Calculated properties

When near-interface oxygen vacancy in a-Al2O3/a-SiO2 (4.7 Å from interface 1 in a-SiO2, coordinated by 2 Si) is calculated with r2SCAN (remark: one site in one model; a metastable level in HSE06; the carrier is trapped on other atoms nearby; its rebonding leaves an atom further out short of a bond; the same calculation in HSE06 missed its lab check), the (+2/+1) charge transition level above the a-Al2O3 VBM is 2.31 eV and the (+1/0) charge transition level above the a-Al2O3 VBM is 0.55 eV.